Calculated properties

- rhombohedral GaAl₅N₅As (space group R3, no. 146): r2SCAN+D3(BJ) (remark: doubtful: it includes the strain energy of another functional's geometry) formation energy per atom -1.1 eV per atom
- Co4Ni (space group I4/m): r²SCAN formation energy per atom 0.0 eV per atom
- tetragonal MgScPt (space group I4mm, no. 107), keeping the MgScNi lattice: PBEsol lowest Γ-point phonon frequency excluding acoustic modes (imaginary reported as negative) 175.2 cm-1
- tetragonal RePd₈ (space group I4/mmm, no. 139): PBEsol incompressibility 224 GPa
- trigonal Hf₄Al₂CB (space group P3̄m1, no. 164): PBEsol formation energy per atom -0.5 eV per atom
- hexagonal Zr₂Cu₂GaAl (space group P6̄m2, no. 187), keeping the Zr₂Pt₂GaAl lattice: HISS N(E) within ~0.2 eV of EF 0.576 states/eV per atom
- rhombohedral NiAg (space group R3̄m, no. 166): WC N(E) within ~0.2 eV of EF 1.123 states/eV per atom, mean magnitude of the group velocity on the Fermi surface 2.640 10⁵ m/s, spin polarization near the Fermi level -66.31 %, maximum atom-resolved spin moment 0.574 Bohr magnetons
- hexagonal In₃AlO₆ (space group P6̄m2, no. 187), uniaxial [112̄0] strain of +1.6%: DD-r2SCANH calculated lowest direct band-gap energy E_dir 4.034 eV
- monoclinic Sr₂ZnCd₃Ga₂Si₂ (space group C2, no. 5): HISS cell volume per atom 22 A^3/atom
- orthorhombic Cs₂NaLiZn₂Se₄ (space group C222, no. 21): r2SCAN+SOC mh* (harmonic average over directions) 0.652 m_0
- tetragonal Ag₄Cl₃Br (space group I4̄2m, no. 121), uniaxial [001] strain of -0.75%: PBEsol (remark: doubtful) mean high-frequency relative permittivity 4.418, directionally averaged long-wavelength refractive index 2.102
- Sn3GeO8 (space group Pmmm): r²SCAN unit-cell edge length a 3.126 Å, b-axis lattice constant 6.587 Å, unit cell dimension c 6.654 Å, D_calc 6.747 g/cm³, average nearest-neighbor distance 1.989 Å